Calculated properties

H$_{3}$O⁺-assisted cleavage of the Si–N bond of SiH(OH)$_{2}$-NHSiH$_{3}$ (a Si3N4 model cluster) by HF in water, 1 M pre-complexed etchant, +3 explicit H2O, associative route; ωB97M-V/SMD//B3LYP-D4 (remark: this method missed its lab check); relative Gibbs energy of the pre-reactive complex (25 °C, separated reactants as zero) 14.8 kJ/mol
short-circuited Rh(111)/Hf$_{0.5}$Zr$_{0.5}$O$_{2}$(111)/Rh(111) capacitor with the film in the ferroelectric Pca2_1 phase, 6 cation planes thick, ordered alloy, fcc Rh strained to fit the film, abrupt single-domain model, polarization counted from cubic fluorite, with 1/2 H added for each outermost cation at its top interface, at the bottom electrode; PBEsol with a finer k-mesh on r2SCAN+rVV10 geometries (remark: the same calculation in r2SCAN+rVV10 missed its lab check; includes any change in the interface's bonding); switching-induced shift of the electron injection barrier (P away from minus toward the electrode) -0.10 eV
cubic diamond (carbon), substitutional Ir, charge 0, spin 1/2, about C3v symmetry, nucleus: C with 4 C at 1.54 to 1.56 Å, 3.08 Å from the atom with the most spin, mean of 3 alike; r2SCAN on HSE06 geometries; atomic spin population (Voronoi partitioning) 0.004 electrons
unmodified gold (111), ordered monolayer of the thiol C11H22S (R-SH → RS* + ½ H2, R = undec-10-enyl), packing density 4.58 molecules/nm², 1 per supercell; optB88-vdW on rev-vdW-DF2 geometries (remark: not checked against measurements; without the metal adatoms that real thiolates bind; without the herringbone reconstruction); per-molecule reaction energy ΔE$_{r}$ (from the uncoated surface and gaseous reactant, ΔE$_{r}$ < 0 favorable) -1.72 eV
initially bare rutile GeO2(110), after replacing 2.8 O per nm² by 2 Br each, 1.07 nm² cell; r2SCAN+rVV10 (remark: sensitive to the slab's thickness); mean net atomic charge (Bader) of added Br with 2 Ge neighbours -0.39 e; mean Br-Ge bond distance for added Br coordinated to 2 Ge 2.458 Å
unmodified aluminum (111), ordered monolayer of the alkyne C10H18 (R-C≡CH → RCC* + ½ H2, R = octyl), packing density 4.15 molecules/nm², 2 per supercell; BEEF-vdW on rev-vdW-DF2 geometries (remark: not checked against measurements; a thicker slab binds a little more weakly); per-molecule reaction energy ΔE$_{r}$ (from the uncoated surface and gaseous reactant, ΔE$_{r}$ < 0 favorable) -0.77 eV
alpha-aluminium oxide (R$\bar{3}$c), pair made of La incorporated on the Al sublattice and Ca incorporated on the Al sublattice, charge 0, spin 1/2, about C1 symmetry, nucleus: O with 4 Al at 1.84 to 1.98 Å, 2.74 Å from the atom with the most spin; HSE06; ¹⁷O principal hyperfine coupling constant (smallest in magnitude) 0.14 MHz; principal component of A(¹⁷O) with the second-largest magnitude 0.15 MHz; ¹⁷O HFC principal value A$_{ii}$ (greatest in magnitude) -10.9 MHz; core spin-polarisation contribution to A$_{iso}$(¹⁷O) 2.88 MHz
C$_{2}$H$_{2}$_ad on the CoAl(110) facet terminated by both Al and Co and already bearing CO at a surface density of 4.4 nm⁻², lateral cell area: 0.91 nm²; optB88-vdW//rev-vdW-DF2 (remark: the same calculation in rev-vdW-DF2 missed its lab check on clean surfaces); chemisorption or physisorption energy (negative if bound) -2.85 eV; shift in adsorption energy vs. the clean surface (positive if weaker) 0.05 eV
migration of the complex of substitutional S and a vacancy on Al sites along the Σ3 (112) symmetric tilt grain boundary about [1$\bar{1}$0] in CsCl-structured RhAl; PBEsol (remark: not checked against measurements); activation energy for migration along [1$\bar{1}$0] 2.75 eV; activation energy for migration along [11$\bar{1}$] 3.04 eV; lowest activation energy for migration along the boundary minus that in the bulk 0.63 eV; migration barrier in the easiest direction minus the bulk's, plus the segregation energy -0.37 eV
OH-covered a-Ta$_{2}$O$_{5}$ with 4.7 OH nm⁻², reaction O-Ti(OiPr)3* + H2O → O-Ti(OH)(OiPr)2* + iPrOH (co-reactant's ligand exchange; following O-H* + Ti(OiPr)4 → O-Ti(OiPr)3* + iPrOH; the grafted Ti is bonded to two O and one OH of the surface), lateral cell area of 1.27 nm²; r2SCAN+rVV10 (remark: this method missed its lab check on barriers; one patch of a glass that a learned potential made; the barrier may be largely the molecule's release from another site; the path ends above the lowest product, and the step's own rise may be far lower); overall kinetic barrier for reaction and desorption (largest cumulative climb between any state and a later one) 1.79 eV
interstitial O near the Si(001)/Si$_{4}$O$_{5}$N$_{2}$ interface, within amorphous Si$_{4}$O$_{5}$N$_{2}$, 0.1 Å off interface 1, attached to 2 Si in charge state q = 0, to 2 Si in charge state q = -2; HISS (remark: one site in one model; one charge is only metastable; its rebonding leaves an atom further out short of a bond; the same calculation in HSE06 missed its lab check); E$_{t}$ − E$_{v}$ (0/-1), Si 4.36 eV; E$_{t}$ − E$_{v}$ (0/-2), Si 2.69 eV
conversion of adsorbed 1,3-cyclohexadiene into cyclo[CH$_{2}$CHCHCHCHCH]* and H* on Rh(111) precovered with 7.9 CO/nm², 1.01 nm² cell, chd: 1,3-cyclohexadiene; optB88-vdW//rev-vdW-DF2 (remark: the same calculation in rev-vdW-DF2 missed its lab check on clean surfaces' barriers; the clean surface's value is doubtful); transition-state energy relative to that on the clean surface, both referenced to the gas phase 0.59 eV
amorphous In-Ga oxide (In:Ga = 1:5), O atom (bonded to 2 In and 2 Ga; 3.97 Å from the defect) at an O vacancy (charge +2; the missing O was bonded to 1 In and 2 Ga; nearest metals Ga at 1.7 Å, Ga at 2.3 Å, In at 2.5 Å, Ga at 3.0 Å and Ga at 3.2 Å); LAK on r2SCAN geometries (remark: such values missed their lab check; a learned potential made the glass; the sign means little, as η is near 1); ¹⁷O QCC (C_Q) 1.93 MHz
bixbyite Y$_{2}$O$_{3}$ exposing an adsorbate-free (111) plane, Cl atom (bonded to 3 Y of the surface) of reacted HfCl4 (split into Cl3Hf (on O and Y) and Cl (on Y)), coverage = 0.52/nm2; PBEsol ΔSCF on r2SCAN+rVV10 geometries (remark: not checked against measurements; other products may be lower); Cl 2p3/2 binding energy shift relative to Cl bonded to Hf in gas-phase HfCl$_{4}$ -2.98 eV
a-Ga-Zn-O (cation ratio Ga:Zn = 1:5), Zn atom (bonded to 4 O; 3.92 Å from the defect) at interstitial H (charge -1; as a hydroxyl; nearest metals Ga at 2.4 Å, Zn at 2.4 Å, Zn at 2.8 Å, Zn at 3.0 Å and Zn at 3.1 Å); HSE06 on r2SCAN geometries (remark: such values missed their lab check; a learned potential made the glass; metals trap two of the electrons, and in HSE06 such forms are almost never as stable as charge +1; includes a lasting rearrangement of the glass; the sign means little, as η is near 1); ⁶⁷Zn C_Q -17.9 MHz
a-In-Zn-O (cation ratio In:Zn = 5:1), Zn atom (bonded to 4 O and 1 H; to 4 O without the defect; 2.16 Å from the defect) at an O vacancy holding two H (charge 0; as two H on metals; the missing O was bonded to 3 In; nearest metals In at 2.0 Å, In at 2.1 Å, In at 2.2 Å, In at 3.3 Å and Zn at 3.3 Å); HSE06 on r2SCAN geometries (remark: such values missed their lab check; a learned potential made the glass); ⁶⁷Zn C_Q 25.0 MHz